Computed values

[HSE06] α-Al₂O₃ (R-3c, rhombohedral), zinc–germanium defect pair (Zn_Al–Ge_Al) (remark: some electrons of Ge_Al–Zn_Al(-4) may be the host's own; Ge_Al–Zn_Al(-4) may not be converged; some electrons of Ge_Al(-3) may be the host's own): binding energy E_b for Fermi energy at the conduction band edge (isolated defects minus complex) = -0.94 eV
[HSE06] monoclinic ZrO₂, magnesium–carbon defect pair (Mg_Zr–C_O) (remark: the host may rearrange around C_O–Mg_Zr(+6); C_O–Mg_Zr(+6) may not be converged; C_O(+6) may not be converged): binding energy E_b for (C_O–Mg_Zr)⁶⁺ from C_O⁶⁺ + Mg_Zr⁰ (isolated defects minus complex) = 1.64 eV
[PBE0] m-HfO₂, tin–indium defect pair (Sn_Hf–In_Hf): binding energy E_b for (In_Hf–Sn_Hf)⁰ from In_Hf⁰ + Sn_Hf⁰ (isolated defects minus complex) = 0.05 eV, binding energy E_b for (In_Hf–Sn_Hf)⁻ from In_Hf⁻ + Sn_Hf⁰ (isolated defects minus complex) = 0.06 eV, binding energy E_b for (In_Hf–Sn_Hf)³⁻ from In_Hf⁻ + Sn_Hf²⁻ (isolated defects minus complex) = -0.22 eV
[HSE06] diamond (C), silicon–phosphorus defect pair (Si_C–P_C): binding energy E_b for Fermi energy at the valence band edge (isolated defects minus complex) = -1.85 eV, binding energy E_b for Fermi energy at mid-gap (isolated defects minus complex) = -1.85 eV, binding energy E_b for neutral pair from neutral constituents (isolated defects minus complex) = -1.74 eV
[HSE06] HfZrO₄ (Pc, monoclinic), yttrium–strontium defect pair (Y_Hf–Sr_Hf), ordered alloy phase (remark: the host may rearrange around Sr_Hf–Y_Hf(+1); the host may rearrange around Sr_Hf(+1)): binding energy E_b for (Sr_Hf–Y_Hf)⁺ from Sr_Hf⁺ + Y_Hf⁰ (isolated defects minus complex) = 0.40 eV
[r2SCAN] 4H-SiC, nitrogen–chlorine defect pair (N_C–Cl_C) (remark: Cl_C–N_C(+4) may not be converged): binding energy E_b for (Cl_C–N_C)⁴⁺ from Cl_C³⁺ + N_C⁺ (isolated defects minus complex) = -1.23 eV
[PBE0] w-AlN, hydrogen–hafnium defect pair (Hᵢ–Hf_Al): binding energy E_b for (Hf_Al–Hᵢ)²⁺ from Hf_Al⁺ + Hᵢ⁺ (isolated defects minus complex) = -0.39 eV, binding energy E_b for (Hf_Al–Hᵢ)⁰ from Hf_Al⁺ + Hᵢ⁻ (isolated defects minus complex) = 1.31 eV, binding energy E_b for (Hf_Al–Hᵢ)⁻ from Hf_Al⁰ + Hᵢ⁻ (isolated defects minus complex) = 0.81 eV
[r2SCAN] α-quartz SiO2 (P3221), C on Si's site next to S on O's site (remark: C_Si–S_O(-2) can rearrange into a lower defect; some electrons of C_Si–S_O(-2) may be the host's own; C_Si–S_O can rearrange into a lower defect; the host may rearrange around C_Si–S_O(-2); some electrons of C_Si(-2) may be the host's own; the host may rearrange around C_Si(-2)): binding energy E_b for (C_Si–S_O)²⁻ from C_Si²⁻ + S_O⁰ (isolated defects minus complex) = 1.64 eV